First-principles data

Compound; Space group; Case; Functional; Remark; Result
hexagonal zirconium(II) oxide; No. 189; temp. 300 K; r2SCAN; "metallic, and in good metals electrons carry most of the heat; the lattice part leaves out scattering by electrons, so may be too high"; "lattice thermal conductivity 36 W/(m K); isotopically pure lattice thermal conductivity 41 W/(m K); lattice thermal conductivity in 100 nm grains 19 W/(m K); lattice thermal diffusivity 14 mm²/s; isochoric heat capacity 2.58 MJ/(m³ K); heat capacity weighted anharmonic linewidth percent of frequency 0.39"
LaMg2H7; P41212; at 300 K; r2SCAN; -; "lattice thermal conductivity (a) 6.4 W/(m K); lattice thermal conductivity (b) 6.4 W/(m K); lattice thermal conductivity (c) 5.2 W/(m K)"
AlTeS3; No. 14; temp. 300 K; r2SCAN+rVV10; -; "lattice thermal conductivity 1.1 W/(m K); isotopically pure lattice thermal conductivity 1.1 W/(m K); lattice thermal conductivity in 100 nm grains 0.92 W/(m K); lattice thermal diffusivity 0.73 mm²/s; isochoric heat capacity 1.46 MJ/(m³ K); heat capacity weighted anharmonic linewidth percent of frequency 2.1"
BaAl2SnS6; C2/c; at 300 K; r2SCAN+rVV10; -; "lattice thermal conductivity 2.1 W/(m K); isotopically pure lattice thermal conductivity 2.1 W/(m K); lattice thermal conductivity in 100 nm grains 1.3 W/(m K); lattice thermal diffusivity 1.3 mm²/s; isochoric heat capacity 1.55 MJ/(m³ K); heat capacity weighted anharmonic linewidth percent of frequency 2.1"